O-vacancy defect near the interface of an amorphous Al2O3 film on amorphous InGaZnO4, 2.0 Å into the amorphous Al2O3 from interface 2, at a site bonded to 2 Al by HISS (remark: one site in one model; one charge is only metastable; not converged with the cell's size; a lower structure may be missing; the same calculation in HSE06 missed its lab check) → +2/+1 trap level above the valence band edge of amorphous InGaZnO4 5.49 eV, +2/0 trap level above the valence band edge of amorphous InGaZnO4 4.53 eV
interstitial O near the interface of amorphous SiO2 on amorphous InGaZnO4, 3.2 Å into the amorphous InGaZnO4 from interface 2, bonded to 2 In + 1 O at charge +1, bonded to 3 In + 1 Zn at charge -2 by DFT-HSE06 (remark: one site in one model; a metastable level; this method missed its lab check) → -1/-2 trap level above the valence band edge of amorphous InGaZnO4 1.59 eV, E_CBM(a-InGaZnO4) − ε(-1/-2) 1.04 eV, -1/-2 trap level above the valence band edge of amorphous SiO2 2.75 eV, E_CBM(a-SiO2) − ε(-1/-2) 4.72 eV